Calculations on Bi2NiZrO6 (space group P21/c) with r²SCAN+U yield a modulus of rigidity of 64.4 GPa, a Young's modulus E of 170 GPa, a negative ratio of transverse to axial strain of 0.32, a theoretical density of 8.54 g/cm³, a bulk modulus (K) of 156 GPa and a universal anisotropic index of 0.12.

Calculations on monoclinic BaCa2CoF8 (space group P2/m) with r²SCAN+U yield a net magnetization of 0.0 μ_B/atom.